First-principles data

When Al<sub>5</sub>Ag<sub>3</sub> [#42] is calculated with rVV10 (remark: doubtful), the DOS near E<sub>F</sub> (about ±0.2 eV) is 0.356 states/eV per atom.
When Cu<sub>2</sub>Ni<sub>3</sub>Y [#191] (ε<sub>biax</sub> = +0.75% in the (0001) plane) is calculated with r²SCAN+rVV10, the DOS near E<sub>F</sub> (about ±0.2 eV) is 0.659 states/eV per atom, the strain energy per atom is 1.326 meV atom⁻¹ and the average in-plane stress (σ<sub>xx</sub> + σ<sub>yy</sub>)/2 (tensile > 0) is 2.054 GPa.
When V<sub>3</sub>NbC<sub>4</sub> [#25] is calculated with GGA-PBEsol, the DOS near E<sub>F</sub> (about ±0.2 eV) is 0.690 states/eV per atom, the Hill shear modulus is 62.71 GPa, the modulus of elasticity (Hill average) is 171.7 GPa, the ν<sub>VRH</sub> is 0.369, the isotropic aggregate V<sub>P</sub> is 7.631 km/s and the v<sub>t</sub> (polycrystal) is 3.479 km/s.
When In<sub>2</sub>Ni<sub>3</sub>W [#123] is calculated with GGA-PBEsol, the DOS near E<sub>F</sub> (about ±0.2 eV) is 0.688 states/eV per atom.
We ran SG4 on ZnZr<sub>2</sub>ScN [#123] and found that its DOS near E<sub>F</sub> (about ±0.2 eV) is 0.452 states/eV per atom, its Hill shear modulus is 93.42 GPa, its modulus of elasticity (Hill average) is 229.5 GPa, its elastic stiffness c11 is 310.9 GPa, its elastic stiffness c12 is 74.10 GPa and its elastic stiffness c13 is 60.64 GPa.
We ran BLYP on TaNi2Si2 [I4/mmm] and found that its DOS near E<sub>F</sub> (about ±0.2 eV) is 0.525 states/eV per atom.
We ran r²SCAN on VTiHfN<sub>3</sub> [#156] ((0001) in-plane biaxial strain of +1.6%, no out-of-plane cell relaxation) and found that its DOS near E<sub>F</sub> (about ±0.2 eV) is 0.515 states/eV per atom, its strain energy per atom is 9.314 meV atom⁻¹ and its average in-plane stress (σ<sub>xx</sub> + σ<sub>yy</sub>)/2 (tensile > 0) is 8.947 GPa.
When Pt<sub>3</sub>TeS<sub>2</sub>Se<sub>3</sub> [#8] (uniaxial strain ε = -1% along [010]) is calculated with HSE06+D3(BJ), the DOS near E<sub>F</sub> (about ±0.2 eV) is 0.118 states/eV per atom, the strain energy per atom is 0.923 meV atom⁻¹ and the uniaxial stress σ (positive in tension) is -1.526 GPa.